Q: What does r2SCAN on HSE06 geometries give for Au on Si's site in α-quartz SiO2 (P3221) (charge 0, spin 1/2, about C1 symmetry, nucleus: O with 2 Si at 1.61 to 1.63 Å, 2.46 Å from the atom with the most spin) (remark: in a test radical the isotropic part was over 25% off the all-electron value)?
A: The isotropic part of the ¹⁷O hyperfine tensor is -3.04 MHz and the ¹⁷O anisotropic HFCC A_aniso (A∥ = A_iso + 2A_aniso) is -7.75 MHz.